La₂CuSn (P2₁/m, monoclinic) / r²SCAN / C11: 92.1 GPa / C12: 31.2 GPa / C13: 36.8 GPa / C22: 92.0 GPa / C23: 40.1 GPa / C33: 72.9 GPa
Sc₃Pt₄ (R-3, rhombohedral) / r²SCAN / C15: 1.2 GPa
YAlO₃ (Imma, orthorhombic) / r²SCAN / C11: 402 GPa / C12: 105 GPa / C13: 104 GPa / C22: 321 GPa / C23: 144 GPa / C33: 455 GPa
TiCuIn (Cmcm, orthorhombic) / r²SCAN / C44: 64.7 GPa / C55: 53.3 GPa / C66: 79.3 GPa
K₂PbBe₂F₈ (R-3m, rhombohedral) / r²SCAN / C11: 75.1 GPa / C12: 39.8 GPa / C13: 30.7 GPa / C33: 94.0 GPa / C44: 24.1 GPa / C14: -1.5 GPa
ScNiAs (Pnma) / r²SCAN / C11: 225 GPa / C12: 83.6 GPa / C13: 80.7 GPa / C22: 239 GPa / C23: 108 GPa / C33: 240 GPa
SrPt2Al2 (I4/mmm) / r²SCAN / C11: 139 GPa / C12: 72.0 GPa / C13: 79.8 GPa / C33: 131 GPa / C44: 44.2 GPa / C66: 29.3 GPa
Ba₆Re₂ON₆ (R-3, rhombohedral) / r²SCAN / C11: 113 GPa / C12: 50.7 GPa / C13: 31.7 GPa / C33: 78.0 GPa / C44: 22.4 GPa / C14: 4.2 GPa